{"formula": "reaction SiH2CH3* → SiHCH3* + H* on C54-TiSi2(111)", "xc": "non-spin-polarized r2SCAN+rVV10//rev-vdW-DF2", "remark": "the same calculation in rev-vdW-DF2 missed its lab check; these minima needn't be the lowest", "forward barrier from the local minimum just before the transition state [eV]": 0.313, "reverse barrier from the local minimum just after the transition state [eV]": -0.004}
{"formula": "C–Mn pair (neutral atoms, isolated)", "case": "lowest state found, V(r)/(Z_1Z_2e²/4πε_0r)", "xc": "scalar-relativistic r2SCAN", "remark": "not checked against measurements", "screening function (0.8 Å apart)": 0.0196, "screening function (0.9 Å apart)": 0.0116, "screening function (1 Å apart)": 0.00647, "screening function (1.1 Å apart)": 0.00303, "screening function (1.2 Å apart)": 0.000687, "screening function (1.3 Å apart)": -0.000880}
{"formula": "zinc-blende SiGe", "sg": "F-43m", "case": "S on Si's site, an ordered alloy, charge +2", "xc": "r²SCAN", "remark": "such values missed their lab check; one k-point can split like atoms by about 0.3 eV", "initial-state Ge 2p binding-energy shift from the perfect crystal (mean over 4 atoms 2.5 Å from the defect's centre) [eV]": 1.44}
{"formula": "organosilicate glass (SiCOH) with one methyl group to three Si (modelled as Si30C10O55H30)", "case": "reaction Si-CH3 + HCl → Si-Cl + CH4 of one molecule with one Si-CH3 bond, at one 1.83 Å bond picked as typical, with the attacked Si bonded to 3 O and 1 C, and the leaving C to 3 H and 1 Si at angles of 109°, 111° and 112° to the bond", "xc": "rev-vdW-DF2 on r2SCAN+rVV10 geometries", "remark": "barely checked against measurements; the glass is a bond-switching model; probably about 0.2 eV too low, to judge by coupled cluster on molecules", "transition-state energy (relative to the free gas and the empty glass) [eV]": 1.73, "activation barrier (from the molecule's lowest state beside the bond) [eV]": 1.90}
{"formula": "the gas-phase dissociative ionization e⁻ + InMeF(dmp) → InF(dmp) + CH3⁺ + 2 e⁻", "case": "dmp: 3-dimethylaminopropyl", "xc": "ωB97M-V//ωB97X-D3(BJ)", "remark": "not checked against measurements", "thermochemical threshold energy at 0 K [eV]": 12.54}
{"formula": "disilicon dinitride oxide (Si₂ON₂)", "sg": "#36", "case": "Al(Si) defect", "xc": "HSE", "remark": "a lower state may be missing; not checked against measurements", "zero phonon line (electron capture at charge 0) [eV]": 5.85, "relaxation energy (electron capture at charge 0) [eV]": 1.07, "mean phonon energy (electron capture at charge 0) [meV]": 95, "lower bound on the Huang Rhys factor (electron capture at charge 0)": 11.3, "classical barrier to nonradiative capture (electron capture at charge 0) [eV]": 5.30, "emission peak if radiative (electron capture at charge 0) [eV]": 4.77}
{"formula": "F-doped amorphous In-Ga-O (one F_O, In:Ga = 1:1)", "case": "fluoride-type F with nearest neighbors Ga and In at 2.07 and 2.19 Å, defect in the +1 state", "xc": "r²SCAN", "remark": "a learned potential made the glass", "highest harmonic wavenumber of the defect's atoms, with the host held [cm-1]": 334, "Bader charge of that F [e]": -0.80}
{"formula": "gas-phase reaction Hf(OMe)3(OEt) → Hf(OH)(OMe)3 + C2H4", "xc": "transition-state theory on ωB97M(2)//PBE0-D3(BJ)", "remark": "not checked against measurements", "log10 of the high-pressure rate constant in s⁻¹ (200 °C)": -16.9, "log10 of the high-pressure rate constant in s⁻¹ (300 °C)": -11.5, "log10 of the high-pressure rate constant in s⁻¹ (400 °C)": -7.7}
{"formula": "charge-compensated Al/Ge co-doped polar orthorhombic HfO₂ (Pca2_1) with Al on 12.5% and Ge on 6.25% of cation sites and vacancies on 3.12% of O sites", "case": "fully relaxed, single Hf₂₆Al₄Ge₂O₆₂ SQS", "xc": "HSE", "remark": "not checked against measurements; the polar phase is strongly distorted", "mean optical permittivity": 4.20}
{"formula": "amorphous indium gallium zinc oxide with an atomic ratio of In:Ga:Zn = 1:3:6", "case": "O atom (bonded to 1 Ga and 2 Zn at 1.78 to 1.97 Å), defect-free, melt-quenched sample 2", "xc": "HSE06 on r2SCAN geometries", "remark": "such values missed their lab check; a learned potential made the glass", "quadrupole coupling C_Q of ¹⁷O [MHz]": 4.86}
{"formula": "bulk InAs (F-43m) in which 3.12% of the arsenic sites are occupied by germanium (impurity density 5.6×10²⁰ cm⁻³)", "case": "periodically arranged neutral dopants, cell fixed to the undoped r2SCAN+rVV10 one", "xc": "r²SCAN", "remark": "the same calculation in HSE06 missed its lab check", "change from spin-orbit coupling in the optical effective mass (undoped host with as many holes in rigid bands) [%]": 24}
{"formula": "H₃PO₄ attack on a GaF₂(H₂O)-OGa(OH)₂(H₂O) cluster representing Ga₂O₃ with Ga–O bond rupture in aqueous medium", "case": "microsolvated by 3 extra waters, 1 mol/L etchant, metal binds the entering ligand first", "xc": "LC-ωPBE-D3(BJ)/SMD//B3LYP-D4", "remark": "this method missed its lab check; includes the metal's uptake of water; the metal may hold too few waters; forms with a further bridge, which can be much lower, were left out", "Gibbs energy of the product complex relative to the separated reactants (25 °C) [kJ/mol]": -16.2}
{"formula": "amorphous SiO₂ with an orthorhombic HfO₂(100) overlayer", "case": "Si atom (bonded to 4 O at 1.62 to 1.64 Å; 5.3 Å into the amorphous SiO2 from the interface) in a stack", "xc": "HSE06 ΔSCF", "remark": "atoms' shifts narrowly missed their lab check; one small model of the interface; the frozen core made Si's shifts 12% too large in test molecules", "core-level Si 2p binding-energy shift (relative to the mean line inside the amorphous SiO2) [eV]": 0.12}
{"formula": "the gas-phase dissociative ionization e⁻ + TaCl2(NH2) → TaCl(NH2)⁺ + Cl + 2 e⁻", "xc": "ωB97M-V//ωB97X-D3(BJ)", "remark": "not checked against measurements; a ground state's spin is unsure; spin-contaminated", "thermochemical threshold energy at 0 K [eV]": 12.12}
{"formula": "Al on Ti's site in a stack of amorphous SiO₂ between TiN(001) electrodes with 1.7 more O per nm²", "case": "topmost electrode plane facing the oxide at interface 1, 5 N ligands, Ns = 8.6×10¹³ cm⁻²", "xc": "HSE", "remark": "one site in one model; a hybrid's energy for a metal is a doubtful reference; not checked against measurements", "formation energy at the electrode's Fermi level (against fcc Al and hcp Ti) [eV]": 1.90}
{"formula": "V–Nb pair (neutral atoms, isolated)", "case": "most stable electronic state found within the spin-unrestricted approach", "xc": "scalar-relativistic LDA", "remark": "unlike r2SCAN's", "net number of unpaired spins (1.5 Å apart)": 0.00, "net number of unpaired spins (1.8 Å apart)": 2}
{"formula": "α-PbO2-type TiO2 with 1 Dy for Ti and 1 F for O in 8 formula units", "case": "lowest arrangement found, stress-free", "xc": "r2SCAN+rVV10", "remark": "this method missed its lab check; the α-PbO2-type cell is partly reconstructed; these methods wrongly put other TiO2 phases below rutile; the α-PbO2-type cell's phonons weren't tested", "energy relative to the rutile phase [meV per formula unit]": -48.6}
{"formula": "TiCp2Me2 adsorbed on α-cristobalite SiO2(101) with 4.9 single silanols per nm²", "case": "undissociated, 0.61 molecules/nm²", "xc": "r2SCAN+rVV10", "remark": "this method missed its lab check", "adsorption energy (negative if bound) [eV]": -0.83}
{"formula": "substitutional Sn impurity at a lattice site 3.8 Å beneath the (100) surface of Ir", "xc": "BEEF-vdW on rescaled rev-vdW-DF2 geometries", "remark": "the same calculation in rev-vdW-DF2 missed its lab check on pure metals; the real surface reconstructs, unlike this one", "substitution energy (Sn taken from solid α-Sn, Ir returned to solid Ir) [eV]": 0.61}
{"formula": "VN", "sg": "P-6m2", "case": "Al migration by the vacancy mechanism, on V's site, paired with a vacancy of V", "xc": "PBEsol on r2SCAN geometries", "remark": "not checked against measurements; a structure wasn't relaxed in its final electronic state", "solute-vacancy binding energy (positive if they attract) [eV]": 0.52}
{"formula": "alpha-silicon nitride", "case": "Kᵢ defect", "xc": "DD-RSH-CAM", "remark": "this charge state isn't settled", "distance from the K atom to its nearest neighbour, N (charge -1) [Å]": 2.45}
{"formula": "wz-AlN with a cation-site Sc concentration of 25%", "case": "(0001) film, -1% biaxial strain, one Al₃₆Sc₁₂N₄₈ SQS", "xc": "r2SCAN+rVV10", "effective coordination number of Al": 4.0, "mean bond length of Al [Å]": 1.894, "effective coordination number of Sc": 4.0, "mean bond length of Sc [Å]": 2.063, "effective coordination number of N": 3.8, "mean bond length of N [Å]": 1.922}
{"formula": "interstitial H in a stack of orthorhombic Hf0.5Zr0.5O2 between TiN(111) electrodes with 5.6 more O per nm²", "case": "distance to the outermost electrode plane 2.5 Å, interface 1, sheet density 6.3×10¹³ cm⁻²", "xc": "r²SCAN", "remark": "one site in one model", "number of Bader electrons that the electrode gains from the defect": -0.37, "length of the H atom's shortest bond, to Hf [Å]": 1.95, "Bader charge of the H atom [e]": -0.55}
{"formula": "hydroxylated monoclinic HfO₂(001) with 7.6 bridging OH/nm²", "case": "reaction O-H* + Sn(NMe2)4 → O-Sn(NMe2)3* + HNMe2 (first ligand exchange), 1.06 nm² slab cell", "xc": "HSE06-D3(BJ)//r2SCAN+rVV10", "remark": "not checked against measurements", "adsorption energy before reaction (negative if bound) [eV]": -2.13, "reaction energy (from the separated reactants to the separated products) [eV]": -1.66, "reaction energy (from the separated reactants to the separated products, at the best site found) [eV]": -2.27, "reaction energy (from the separated reactants to the adsorbed products, before desorption) [eV]": -2.24, "desorption energy of the gaseous product [eV]": 0.58}